Calculated properties

Task: estimate the G0W0@ωB97X-D3(BJ)//ωB97X-D3(BJ) result for gaseous Mo(Me-amd) (name: (N,N'-dimethylacetamidinato)molybdenum) (remark: not checked against measurements).
Answer: binding energy of occupied level 1 counted down from the HOMO, degenerate levels counted once 5.7 eV, binding energy of occupied level 2 counted down from the HOMO, degenerate levels counted once 6.9 eV, binding energy of occupied level 3 counted down from the HOMO, degenerate levels counted once 7.6 eV, binding energy of occupied level 4 counted down from the HOMO, degenerate levels counted once 7.6 eV, binding energy of occupied level 5 counted down from the HOMO, degenerate levels counted once 7.9 eV and binding energy of occupied level 6 counted down from the HOMO, degenerate levels counted once 7.9 eV

Q: What does G0W0@ωB97X-D3(BJ)//ωB97X-D3(BJ) give for gaseous AlCl2(NEtMe) (name: dichloro(ethylmethylamido)aluminium)?
A: The binding energy of occupied level 1 counted down from the HOMO, degenerate levels counted once is 9.1 eV.

Q: What does G0W0@ωB97X-D3(BJ)//ωB97X-D3(BJ) give for gaseous FeBr2(CO) (name: dibromo(carbonyl)iron) (remark: not checked against measurements)?
A: The binding energy of occupied level 1 counted down from the HOMO, degenerate levels counted once is 10.1 eV, the binding energy of occupied level 2 counted down from the HOMO, degenerate levels counted once is 10.2 eV, the binding energy of occupied level 3 counted down from the HOMO, degenerate levels counted once is 10.3 eV, the binding energy of occupied level 4 counted down from the HOMO, degenerate levels counted once is 10.6 eV, the binding energy of occupied level 5 counted down from the HOMO, degenerate levels counted once is 10.7 eV and the binding energy of occupied level 6 counted down from the HOMO, degenerate levels counted once is 10.9 eV.

Q: What does G0W0@ωB97X-D3(BJ)//ωB97X-D3(BJ) give for gaseous SiMeBr2 (name: dibromo(methyl)silicon) (remark: not checked against measurements)?
A: The binding energy of occupied level 1 counted down from the HOMO, degenerate levels counted once is 8.5 eV, the binding energy of occupied level 2 counted down from the HOMO, degenerate levels counted once is 10.7 eV, the binding energy of occupied level 3 counted down from the HOMO, degenerate levels counted once is 11.0 eV, the binding energy of occupied level 4 counted down from the HOMO, degenerate levels counted once is 11.1 eV, the binding energy of occupied level 5 counted down from the HOMO, degenerate levels counted once is 11.6 eV and the binding energy of occupied level 6 counted down from the HOMO, degenerate levels counted once is 12.0 eV.

Q: What does G0W0@ωB97X-D3(BJ)//ωB97X-D3(BJ) give for gaseous Sc(OH)2 (name: dihydroxoscandium) (remark: not checked against measurements)?
A: The binding energy of occupied level 1 counted down from the HOMO, degenerate levels counted once is 6.0 eV, the binding energy of occupied level 2 counted down from the HOMO, degenerate levels counted once is 11.4 eV, the binding energy of occupied level 3 counted down from the HOMO, degenerate levels counted once is 11.6 eV, the binding energy of occupied level 4 counted down from the HOMO, degenerate levels counted once is 15.6 eV, the binding energy of occupied level 5 counted down from the HOMO, degenerate levels counted once is 16.5 eV and the binding energy of occupied level 6 counted down from the HOMO, degenerate levels counted once is 29.4 eV.

Task: estimate the G0W0@ωB97X-D3(BJ)//ωB97X-D3(BJ) result for gaseous BMe(OMe) (name: methoxo(methyl)boron) (remark: not checked against measurements).
Answer: binding energy of occupied level 1 counted down from the HOMO, degenerate levels counted once 7.6 eV, binding energy of occupied level 2 counted down from the HOMO, degenerate levels counted once 12.1 eV, binding energy of occupied level 3 counted down from the HOMO, degenerate levels counted once 12.7 eV, binding energy of occupied level 4 counted down from the HOMO, degenerate levels counted once 12.9 eV, binding energy of occupied level 5 counted down from the HOMO, degenerate levels counted once 13.0 eV and binding energy of occupied level 6 counted down from the HOMO, degenerate levels counted once 13.4 eV

Task: estimate the G0W0@ωB97X-D3(BJ)//ωB97X-D3(BJ) result for gaseous PtBr2(CO)2 (name: dibromodicarbonylplatinum) (remark: not checked against measurements).
Answer: binding energy of occupied level 1 counted down from the HOMO, degenerate levels counted once 9.6 eV, binding energy of occupied level 2 counted down from the HOMO, degenerate levels counted once 9.8 eV, binding energy of occupied level 3 counted down from the HOMO, degenerate levels counted once 9.9 eV, binding energy of occupied level 4 counted down from the HOMO, degenerate levels counted once 10.2 eV, binding energy of occupied level 5 counted down from the HOMO, degenerate levels counted once 11.1 eV and binding energy of occupied level 6 counted down from the HOMO, degenerate levels counted once 11.9 eV

Task: estimate the G0W0@ωB97X-D3(BJ)//ωB97X-D3(BJ) result for gaseous triazole (name: 1,2,4-triazole).
Answer: binding energy of occupied level 1 counted down from the HOMO, degenerate levels counted once 10.3 eV, binding energy of occupied level 2 counted down from the HOMO, degenerate levels counted once 10.9 eV, binding energy of occupied level 3 counted down from the HOMO, degenerate levels counted once 11.1 eV, binding energy of occupied level 4 counted down from the HOMO, degenerate levels counted once 12.3 eV, binding energy of occupied level 5 counted down from the HOMO, degenerate levels counted once 15.1 eV and binding energy of occupied level 6 counted down from the HOMO, degenerate levels counted once 15.8 eV